ScRhPt2 [P4/mmm], neutral Sc vacancy, 32-atom cell, from the pure elements by SOGGA11 => defect formation enthalpy ΔH<sub>f</sub> 5.10 eV
RuSeTe [P213], neutral Ru-on-Te antisite, 24-atom cell, from the pure elements by r²SCAN+rVV10 => defect formation enthalpy ΔH<sub>f</sub> 3.41 eV
monoclinic CdZn<sub>5</sub>S<sub>5</sub>Se [Cm, #8], neutral v<sub>S</sub> center (site 4 of 5), 36-atom supercell, elemental reference states by GGA-PBEsol (remark: doubtful: it relaxed to a cell whose proportions differ from the given one's by over 8%) => defect formation enthalpy ΔH<sub>f</sub> 3.68 eV
tetragonal MgRh<sub>2</sub>Pt [P4/mmm, #123], neutral v<sub>Mg</sub> center, 32-atom supercell, elemental reference states by HSE (remark: doubtful: it includes the strain energy of another functional's geometry) => defect formation enthalpy ΔH<sub>f</sub> 3.49 eV
rhombohedral Pt<sub>4</sub>PdS<sub>8</sub> [R-3m, #166], neutral Pd<sub>i</sub> center, 26-atom supercell, elemental reference states by r²SCAN => defect formation enthalpy ΔH<sub>f</sub> 0.10 eV
orthorhombic Ru<sub>3</sub>Co<sub>3</sub>Ge<sub>2</sub>Si<sub>4</sub> [Amm2, #38], neutral Co<sub>Ru</sub> center (next to 4 Co, 2 Ge, 2 Ru and 6 Si), 36-atom supercell, elemental reference states by r²SCAN => defect formation enthalpy ΔH<sub>f</sub> 0.48 eV
VNi2Si3 [P-4m2], neutral C interstitial, 24-atom cell, from the pure elements by r²SCAN (remark: doubtful: it includes the strain energy of another functional's geometry) => defect formation enthalpy ΔH<sub>f</sub> 1.61 eV
cubic ordered Ba<sub>0.75</sub>Ca<sub>0.25</sub> [Fm-3m, #225], neutral Ca<sub>i</sub> center, barium-rich, 32 atoms/cell by r²SCAN-L (remark: doubtful: it includes the strain energy of another functional's geometry) => defect formation enthalpy ΔH<sub>f</sub> 1.52 eV
tetragonal Au<sub>7</sub>AgGa<sub>2</sub>Sb<sub>2</sub> [I4/mmm, #139], neutral v<sub>Sb</sub> center, 24-atom supercell, elemental reference states by HSE (remark: doubtful: it includes the strain energy of another functional's geometry) => defect formation enthalpy ΔH<sub>f</sub> 0.43 eV
HfWMo2Si8 [Cmmm], neutral point defect V_Si (next to 2 Hf, 1 Mo, 9 Si and 2 W), 24-atom cell, μi = μi(pure element) by SOGGA (remark: doubtful: it includes the strain energy of another functional's geometry) => defect formation enthalpy ΔH<sub>f</sub> 3.33 eV
tetragonal TiVAl<sub>2</sub> [P4/mmm, #123], neutral Va<sub>V</sub> center, 36-atom supercell, elemental reference states by rMS-RPBEl (remark: doubtful: it includes the strain energy of another functional's geometry) => defect formation enthalpy ΔH<sub>f</sub> 1.76 eV
orthorhombic Ca<sub>3</sub>NbN<sub>3</sub> [Cmcm, #63], neutral v<sub>Ca</sub> center (4-fold site), 28-atom supercell, elemental reference states by PET-OMat-S+D3(BJ) (machine-learned potential) => defect formation enthalpy ΔH<sub>f</sub> 4.15 eV